DFT results

a-InGaZnO (In:Ga:Zn = 1:1:2), O atom (bonded to 1 In and 3 Zn; 3.15 Å from the defect) at an O vacancy holding one H (charge +1; as H on metal; the missing O was bonded to 1 In, 1 Ga and 2 Zn; nearest metals Zn at 2.0 Å, Zn at 2.0 Å, In at 2.2 Å, Ga at 2.5 Å and Zn at 3.4 Å) | DFT (r2SCAN) (remark: not checked against measurements; a learned potential made the glass; without the cell's charged background, about 0.2 eV higher per unit of positive charge; with the core hole its sign may differ) | initial-state O 1s core-level binding energy shift relative to the O average in the defect-free film -0.23 eV | initial-state oxygen 1s core-electron binding energy minus that of the same atom without the defect 0.05 eV
Al atom adsorbed on free-standing defective graphene with a tetravacancy, one C and its first-neighbour shell being absent | rev-vdW-DF2 on r2SCAN+rVV10 geometries (remark: the same calculation in r2SCAN+rVV10 missed its lab check) | E_bind at the most favourable binding site, free-atom reference, positive when bound 1.77 eV | penetration transition-state energy vs. free atom -1.81 eV | energy of the most strongly bound site measured from the adatom state on the pristine sheet -0.63 eV | transition-state energy of through-layer migration, adatom on the pristine layer as reference -0.66 eV
As dangling bond (backed by one Al, one Ga and one In) with added Cl near the interface of Al2O3 on As-terminated In0.5Ga0.5As(001), bottom As-terminated (001) In0.5Ga0.5As/Al2O3 interface #2, site 0.8 Å into In0.5Ga0.5As | HISS (remark: one site in one model; one charge is only metastable; a lower structure may be missing; the passivant doesn't stay bonded at the defect; the defect moves or rebonds away from this site; a nearby site is lower; a lower state of another sort isn't counted; the same calculation in HSE06 missed its lab check) | thermodynamic charge transition level ε(0/-1) referenced to the In0.5Ga0.5As valence band maximum -0.06 eV
layered hexagonal phase of GaN with a scandium cation fraction of 33.3%, constrained to stay flat, epitaxially strained to the (0001) plane of the wurtzite phase at -2% biaxial strain, single Ga32Sc16N48 SQS | DFT-PBEsol (remark: not checked against measurements) | cell parameter a 3.233 angstrom | lattice parameter c 5.040 angstrom